Task: estimate the PBEsol+DMFT at 600 K result for orthorhombic lanthanum cobalt oxide LaCoO$_3$ (Pnma) (double counting: following, kelvin: 600).
Answer: magnetic ions' share of the states at the poorer edge of the gap by DMFT, taken as 0 if there is no gap or a wide band sets it 71 %

Task: estimate the r2SCAN result for cubic radium rhodium copper hydride RaRhCuH$_6$ (P2$_1$3).
Answer: volume 11.9 Å³/atom

Q: What does r2SCAN+rVV10 give for Hf2VN4 (Pnma)?
A: The density is 10.65 g/cm³, the energy above competing phases is 103 meV/atom, the cohesive energy is 6.96 eV/atom and the states at Fermi level is 0.19 per eV per atom.

Q: What does r2SCAN give for Co2GeS4 (Pnma)?
A: The bulk modulus is 92 GPa.

Q: What does r2SCAN give for hexagonal titanium chromium germanide TiCrGe (P-62m)?
A: The lead of parallel spins over the best other order is 146 meV per magnetic atom.

Task: estimate the r2SCAN result for the (01-18) surface of ScNi4P2 (R-3m) (no spin).
Answer: surface energy 1.61 J/m2

Task: estimate the r2SCAN result for orthorhombic zinc zirconium oxide Zn$_2$ZrO$_4$ (Pmn2$_1$).
Answer: magnetic moment 0.00 μB/atom

Q: What does r2SCAN+rVV10 give for monoclinic S$_4$SbTa (C2/m)?
A: The volume is 22.8 Å³/atom.

Task: estimate the r2SCAN+DMFT at 600 K with a fixed double counting result for orthorhombic cobalt telluride CoTe$_2$ (Pbca) (double counting: fixed, bands: r2scan, kelvin: 600).
Answer: magnetic ions' share of the states at the poorer edge of the gap by DMFT, taken as 0 if there is no gap or a wide band sets it 0.00 %

Q: What does r2SCAN give for Sc6Si (Cmcm)?
A: The formation energy is -0.21 eV/atom.

Q: What does r2SCAN give for orthorhombic hafnium niobium silicide HfNbSi$_2$ (Pmmn)?
A: The calculated band gap is 0.00 eV.

Task: estimate the r2SCAN result for cubic Rb-Au compound RbAu (Fm-3m).
Answer: density 5.57 g/cm³ and cohesive energy 2.33 eV/atom
Experimentally, RbAu (CsCl type, Pm-3m) has a density of 6.78 g/cm³.